DFT results

magnesium monoxide (MgO) [Fm-3m, no. 225], palladium on the magnesium site, charge +1, spin 1/2, about D4h symmetry, nucleus: Pd with 6 O at 2.05 to 2.21 Å, part of the defect and with the most spin; PBEsol on HSE06 geometries (remark: transition-metal guests' couplings missed their lab check; the orbital term is left out, and may be large); axial ¹⁰⁵Pd hyperfine coupling b (A∥ = a + 2b) -34.6 MHz
cubic diamond (carbon), palladium substitutional, charge -1, spin 3/2, about Td symmetry, nucleus: Pd with 12 C at 1.87 to 2.58 Å, part of the defect and with the most spin; PBEsol on HSE06 geometries (remark: transition-metal guests' couplings missed their lab check; the orbital term is left out, and may be large); axial ¹⁰⁵Pd hyperfine coupling b (A∥ = a + 2b) 0.00 MHz